Simulation summary

YN (yttrium(III) nitride) (P6<sub>3</sub>/mmc), sheared by +3% between the [1-100] and [11-20] axes | DD-r²SCANH | calculated energy gap 1.9 eV [observed: unstrained YN (Fm-3m): band gap 1.5 eV]
BeZnSTe (R3m), uniaxial strain ε = -0.8% along [0001] | DD-RSH-CAM | calculated energy gap 2.0 eV
BGa<sub>3</sub>P<sub>3</sub>Sb (P3m1) | HISS | calculated energy gap 0.0 eV
AgCdAsO<sub>4</sub> (I-4), at the lattice parameters of AgZnAsO<sub>4</sub> | PBEsol+D3 | calculated energy gap 0.6 eV
Ba<sub>3</sub>MoO<sub>6</sub> (C2/m), -0.75% equibiaxial strain in (001) | HISS+SOC | calculated energy gap 4.0 eV
NbTa<sub>2</sub>Mo (Fm-3m) | HSE12s+SOC | calculated energy gap 0.0 eV
TiSn<sub>2</sub>Se<sub>6</sub> (C2/m), -3% equibiaxial strain in (001) | r²SCAN+rVV10 | calculated energy gap 0.0 eV
Ga<sub>3</sub>Al<sub>5</sub> (Cmmm) | HISS+SOC (remark: doubtful: it relaxed to a cell whose proportions differ from the given one's by over 8%) | calculated energy gap 0.0 eV
BaGa<sub>2</sub>Se<sub>2</sub>Te<sub>2</sub> (Cccm) | HSE06 | calculated energy gap 1.9 eV
Al2BPAs2 (P3m1), at 3 GPa | revM11 | calculated energy gap 5.6 eV
alpha-trimagnesium diantimonide, +1.5% [0001] uniaxial strain, lateral dimensions fixed | HSE06 | calculated energy gap 0.6 eV [observed: unstrained Mg3Sb2 (hexagonal, P-3m1): band gap 0.82 eV]
AuGaSeTe (Cc) | HSE06 (remark: doubtful: it relaxed to a cell whose proportions differ from the given one's by over 8%) | calculated energy gap 1.0 eV
Li<sub>2</sub>AlIrO<sub>4</sub> (P2/m), +1% equibiaxial strain in (100) | HSE06 | calculated energy gap 3.4 eV
Nb2Ru5Ir (Amm2) | BEEF-vdW | calculated energy gap 0.0 eV
SrCuAgTe<sub>2</sub> (I-4m2) | r²SCAN0 | calculated energy gap 2.1 eV
WMoIrRu (Pmmm) | HISS | calculated energy gap 0.0 eV